First-principles data

Q: What does r2SCAN meta-GGA give for an O atom (bonded to 2 In and 1 Ga; 3.84 Å from the defect) at an O vacancy (charge 0; the missing O was bonded to 4 In; nearest metals In at 2.0 Å, In at 2.1 Å, In at 2.5 Å, In at 2.5 Å and Ga at 3.5 Å) in amorphous InGaZnO4 with a low mass density of 5.53 g cm⁻³ (remark: such values missed their lab check; a learned potential made the glass)?
A: The quadrupole coupling C_Q of ¹⁷O is 5.35 MHz and the field-gradient asymmetry η is 0.01.